Calculated properties

With PBEsol, we obtain for rhombohedral Ge1 La1 Se1 Y1 (space group R3m, No. 160) a bulk modulus B0 of 68 GPa. With HSE06, we obtain for ZnHg4S4Te (space group I-4) a bulk modulus B0 of 56 GPa. With PBEsol, we obtain for tetragonal Cu1 In5 Zr1 (space group P4/mmm, No. 123) a bulk modulus B0 of 78 GPa. With PET-MAD-S 1.6 (machine-learned potential), we obtain for MgCd2SeTe2 (space group Cm) a bulk modulus B0 of 40 GPa. With BEEF-vdW, we obtain for triclinic Ga2 Mg1 S1 Se1 Te2 (space group P1, No. 1) a bulk modulus B0 of 30 GPa. Calculations on tetragonal Ge1 Y1 Zr1 (space group P4/nmm, No. 129) with PET-OMat-S (machine-learned potential) yield a bulk modulus B0 of 76 GPa. Calculations on rhombohedral Cd1 S1 Se4 Zn4 (space group R3m, No. 160) with MACE-MPA-0 (machine-learned potential) yield a bulk modulus B0 of 53 GPa. Calculations on SrCaO2 (space group R-3m) with r²SCAN yield a bulk modulus B0 of 104 GPa. With PET-OMAD-S+D3(BJ) (machine-learned potential), we obtain for tetragonal In1 N2 Sc1 (space group I41/amd, No. 141) a bulk modulus B0 of 192 GPa. With PET-OMat-S (machine-learned potential), we obtain for tetragonal Ge1 Ni5 Sn1 (space group P4/mmm, No. 123) a bulk modulus B0 of 150 GPa. With PBEsol, we obtain for hexagonal As1 N2 P1 Ti4 (space group P-6m2, No. 187) a bulk modulus B0 of 204 GPa. Calculations on hexagonal Al1 Cs1 Si1 (space group P63/mmc, No. 194) with PET-OMat-S+D3(BJ) (machine-learned potential) yield a bulk modulus B0 of 32 GPa. Calculations on tetragonal Cd1 Si1 Sr1 (space group I-4m2, No. 119) with HSE06 yield a bulk modulus B0 of 47 GPa. With PET-OMat-S (machine-learned potential), we obtain for trigonal As2 Ga2 In1 Sb1 (space group P3m1, No. 156) a bulk modulus B0 of 46 GPa. With PBEsol, we obtain for BaRh2Si (space group R-3m) a bulk modulus B0 of 72 GPa. With PET-OMAD-S (machine-learned potential), we obtain for cubic Cu1 Mo1 Zr2 (space group Fm-3m, No. 225) a bulk modulus B0 of 141 GPa.